Simulation summary

formula, case, method, remark, result
reaction Ru(cymene)(chd)* → Ru(cyclo[CH2CHCHCHCHCH])(cymene)* + H* on Ru(0001) precovered with 5.0 H per nm², "1.59 nm² cell, chd: 1,3-cyclohexadiene, cymene: p-cymene", r2SCAN+rVV10//rev-vdW-DF2, the same calculation in rev-vdW-DF2 missed its lab check on clean surfaces' barriers; the search may have missed a lower arrangement of the layer; any barrier to entering the layer is left out, TS energy vs. gas-phase reactant -1.27 eV
reaction Al(hfac)(CH3)2* → Al(CH3)2* + hfac* on Rh(111), hfac: hexafluoroacetylacetonate, optB88-vdW//rev-vdW-DF2, the same calculation in rev-vdW-DF2 missed its lab check; DFT didn't follow the whole path, TS energy vs. gas-phase reactant -1.52 eV
"MoSi2(112) surface reaction SiF4* → SiF3* + F* (tetragonal structure, Si-terminated slab, 14.5 at./nm² of preadsorbed F)", A = 1.24 nm², rev-vdW-DF2, "this method missed its lab check on clean surfaces' barriers; the layer has a lower arrangement that the search missed; the surface itself rearranges; counts from the reactant's rearranged layer; the top may be too high, as its layer is in a higher form than the reactant's; may include a further rebuilding of the surface; only an estimate, as no saddle converged", TS energy vs. gas-phase reactant 3.03 eV; ΔE_TS relative to the clean surface (gas-phase reference for both) 2.41 eV
surface reaction CH3CH2I_ads → CH2CH2I_ads + H_ads on Mo(110) with 2.7 × 10¹⁴ cm⁻² of preadsorbed CH2CHCH2, A = 1.12 nm², rev-vdW-DF2, "this method missed its lab check on clean surfaces' barriers; the barrier may be too high, as the path starts above the reactants' lowest state; any barrier to entering the layer is left out; the saddle is mainly another motion than the bond's breaking; further bonds break past the saddle", TS energy vs. gas-phase reactant -0.73 eV
reaction Al(iPr-amd)Cl2* → Al(iPr-amd)Cl* + Cl* on Al-terminated θ-CuAl2(001), "iPr-amd: N,N'-diisopropylacetamidinate", RPBE//rev-vdW-DF2, -, TS energy vs. gas-phase reactant 1.29 eV
HCOOH* dissociation into HCO* and OH* on F-precovered Ir(111) (11.6 F/nm²), A = 1.03 nm², optB88-vdW//rev-vdW-DF2, the same calculation in rev-vdW-DF2 missed its lab check on clean surfaces' barriers; any barrier to entering the layer is left out, TS energy vs. gas-phase reactant -1.08 eV